Formula	System	Theory	Remark	Position of the filled Kohn-Sham defect state relative to the CBM, q = -1 [eV]
substitutional hydrogen on an oxygen site, H_O, in amorphous indium gallium tin oxide (In:Ga:Sn = 1:1:1)	per-site values, averaged	HISS	a learned potential made the glass; not checked against measurements; leaves out levels buried in the valence band, so may be too shallow; some of its traps are shallow in r2SCAN, and may ionise in a larger cell	-1.29